ilmenite-type MgGeO3 (R-3), Mo substituting for Mg, 1 in 8 by DFT-PBEsol (remark: doubtful: the moment doesn't fit the electron count, so bands are partly filled on this k-mesh) → net magnetic moment of the simulation cell (spin only) 2.382 μ_B, maximum atom-resolved spin moment 1.478 μ_B
orthorhombic TiCaO3, As_O (5-fold site), 1 of 24 replaced by DFT (LDA) → net magnetic moment of the simulation cell (spin only) 1 μ_B, maximum atom-resolved spin moment 0.664 μ_B
ZnAg2I4 (No. 31), Ga_Zn, 1 of 4 replaced by TASK → net magnetic moment of the simulation cell (spin only) 1 μ_B, maximum atom-resolved spin moment 0.295 μ_B
Sc2CsF7 (No. 65), neutral F_i, 30-atom supercell by DFT (LDA) → net magnetic moment of the simulation cell (spin only) 1 μ_B, maximum atom-resolved spin moment 0.445 μ_B
chalcopyrite AgInS2 (I-42d), Nb substituting for Ag, 1 in 8 by r2SCAN+rVV10 (remark: doubtful: the moment doesn't fit the electron count, so bands are partly filled on this k-mesh) → net magnetic moment of the simulation cell (spin only) 0.883 μ_B, maximum atom-resolved spin moment 0.755 μ_B
NaLiTe (Pnma), Br substituting for Te, 1 in 8 by TASK → net magnetic moment of the simulation cell (spin only) 1.001 μ_B, maximum atom-resolved spin moment 0.015 μ_B
scheelite-type WBaO4, Cs_Ba, 1 of 4 replaced by TASK → net magnetic moment of the simulation cell (spin only) 1 μ_B, maximum atom-resolved spin moment 0.124 μ_B
cation-ordered rock-salt NbLi3O4, Mo_Nb, 1 of 4 replaced by DFT-PBEsol → net magnetic moment of the simulation cell (spin only) 1 μ_B, maximum atom-resolved spin moment 0.500 μ_B
orthorhombic perovskite ZrSrO3 (No. 62), Mo_Zr, doped with 25% molybdenum by r2SCAN+SOC → net magnetic moment of the simulation cell (spin only) 1.995 μ_B, maximum atom-resolved spin moment 1.579 μ_B, maximum on-site orbital magnetic moment (absolute value) 0.129 μ_B
MnTl2SiSe4 (No. 121), neutral Tl_Si, 32-atom supercell by DFT (LDA) (remark: not the ground state) → net magnetic moment of the simulation cell (spin only) 19 μ_B, maximum atom-resolved spin moment 4.535 μ_B
3R delafossite CuYO2, Sb_Cu, 1 of 7 replaced by DFT-PBEsol → net magnetic moment of the simulation cell (spin only) 2 μ_B
cubic perovskite TlMgF3, neutral V_Tl, 40-atom supercell by DFT-PBEsol (remark: doubtful) → net magnetic moment of the simulation cell (spin only) 0.390 μ_B, maximum atom-resolved spin moment 0.048 μ_B
CaSiF6 (No. 225), neutral V_Ca, 32-atom supercell by DFT-PBEsol → net magnetic moment of the simulation cell (spin only) 2 μ_B, maximum atom-resolved spin moment 0.195 μ_B
full-Heusler AuBa2Sb, neutral V_Sb, 32-atom supercell by DFT-PBEsol (remark: doubtful) → net magnetic moment of the simulation cell (spin only) 0.175 μ_B, maximum atom-resolved spin moment 0.011 μ_B
LiNiSO4F (P-1), neutral S vacancy, 32-atom cell by DFT (r2SCAN) → net magnetic moment of the simulation cell (spin only) 0.000 μ_B, maximum atom-resolved spin moment 1.775 μ_B
Bi3SbSeTe5 (No. 8), neutral V_Bi (site 2 of 3), 30-atom supercell by DFT (LDA) (remark: doubtful) → net magnetic moment of the simulation cell (spin only) 0.007 μ_B, maximum atom-resolved spin moment 0.001 μ_B
VInO4-V, Ge_In, 1 of 4 replaced by GAM → net magnetic moment of the simulation cell (spin only) 1.001 μ_B, maximum atom-resolved spin moment 1.025 μ_B
K2FeO6I (Fm-3m), neutral He interstitial, 40-atom cell by rMS-RPBEl (remark: not the ground state) → net magnetic moment of the simulation cell (spin only) 20 μ_B, maximum atom-resolved spin moment 4.046 μ_B
Al2BaS2Se2 (No. 66), As_Se, doped with 25% arsenic by WC → net magnetic moment of the simulation cell (spin only) 1 μ_B, maximum atom-resolved spin moment 0.308 μ_B
LiSc2NbN4 (Fmm2), neutral Li vacancy, 32-atom cell by hybrid DFT (HSE06) (remark: doubtful) → net magnetic moment of the simulation cell (spin only) 0.500 μ_B, maximum atom-resolved spin moment 0.125 μ_B
H6CoN2Cl2 (No. 74), neutral N_Cl, 44-atom supercell by hybrid DFT (HSE06) (remark: doubtful) → net magnetic moment of the simulation cell (spin only) 4 μ_B
VMoTe4 (No. 164), neutral v_Te (site 2 of 4), 36-atom supercell by rVV10 → net magnetic moment of the simulation cell (spin only) 7.916 μ_B, maximum atom-resolved spin moment 1.756 μ_B
MoLaO4F (No. 12), P_O (site 1 of 3), 1 of 16 replaced by PBEsol+SOC → net magnetic moment of the simulation cell (spin only) 0.997 μ_B, maximum atom-resolved spin moment 0.337 μ_B, maximum on-site orbital magnetic moment (absolute value) 0.005 μ_B
NiMg3O4 (No. 65), neutral V_Mg (site 1 of 2), 32-atom supercell by DFT-PBEsol → net magnetic moment of the simulation cell (spin only) 6 μ_B, maximum atom-resolved spin moment 1.269 μ_B